Simulation summary

With PET-OMat-S (machine-learned potential), we obtain for a neutral Sb-on-As antisite (Sb_As) in B2AlAsSb2 (P3m1) (24-atom cell, from the pure elements) a formation energy of 1.4 eV.
With SevenNet-0 (machine-learned potential), we obtain for a neutral Pt vacancy in FeCo6Pt (P4/mmm) (32-atom cell, from the pure elements) a formation energy of 1.5 eV.
With DFT (PBEsol), we obtain for a neutral vacant O site (Va_O) (next to 1 Hf and 2 Ti) in HfTi2GeO8 (C222) (36-atom cell, from the pure elements) a formation energy of 5.5 eV.
Calculations on a neutral Pd self-interstitial (Pd_i) in LiPdO6Cl (P312) (27-atom cell, from the pure elements) with DFT (PBE) (remark: doubtful) yield a formation energy of -2.3 eV.
With SevenNet-l3i5 (machine-learned potential), we obtain for a neutral Si self-interstitial (Si_i) in orthorhombic PtSi (Pnma) (32-atom cell, Pt-rich) a formation energy of 3.6 eV.
With DFT (PBEsol), we obtain for a neutral vacant S site (Va_S) (site 2 of 2) in Zn3S2Se (P2_1) (24-atom cell, from the pure elements) a formation energy of 3.7 eV.
Calculations on a neutral O vacancy in Sr2TiNbO6 (Fm-3m) (30-atom cell, from the pure elements) with optB88-vdW (remark: doubtful: it includes the strain energy of another functional's geometry) yield a formation energy of 6.8 eV.
Calculations on a neutral Sr vacancy in cubic perovskite SrCrO3 (Pm-3m) (40-atom cell, from the pure elements) with vdW-DF2 (remark: doubtful: it includes the strain energy of another functional's geometry) yield a formation energy of 7.1 eV.
With SevenNet-0+D3(BJ) (machine-learned potential), we obtain for a neutral Ca vacancy (6-fold site) in Ca3BN3 (P4/mmm) (28-atom cell, from the pure elements) a formation energy of 5.6 eV.
Calculations on a neutral vacant Ta site (Va_Ta) in a sheet of TaMoSe4 (36-atom cell, from the pure elements) with PET-MAD-S 1.6 (machine-learned potential) yield a formation energy of 5.9 eV.
With DFT (r2SCAN), we obtain for a neutral Si vacancy (site 2 of 7) in HfSi7C8 (Pm) (32-atom cell, from the pure elements) (remark: doubtful: the cell, or its vacuum, may be too small for this result) a formation energy of 5.4 eV.
With DFT (r2SCAN), we obtain for a neutral vacant C site (Va_C) (site 5 of 5) in 15R-SiC (70-atom cell, Si-rich) a formation energy of 4.7 eV.
With DFT (r2SCAN), we obtain for a neutral vacant Ga site (Va_Ga) in SC16 GaAs (Pa-3) (32-atom cell, Ga-rich) (remark: doubtful: it includes the strain energy of another functional's geometry) a formation energy of 2.6 eV.
With PBE+D3(BJ), we obtain for a neutral Ga vacancy (site 2 of 2) in Ga3AlP4 (Pmm2) (32-atom cell, from the pure elements) (remark: doubtful: it includes the strain energy of another functional's geometry) a formation energy of 4.6 eV.
Calculations on a neutral Ta-on-Zr antisite (Ta_Zr) in ordered Hf0.5Zr0.5TaSi2 (Pmm2) (32-atom cell, from the pure elements) with WC (remark: doubtful: it includes the strain energy of another functional's geometry) yield a formation energy of 0.4 eV.
Calculations on a neutral vacant Cd site (Va_Cd) (site 5 of 6) in Cd6S3Se2Te (Cm) (36-atom cell, from the pure elements) with PBE+D3(BJ) (remark: doubtful: it includes the strain energy of another functional's geometry) yield a formation energy of 2.8 eV.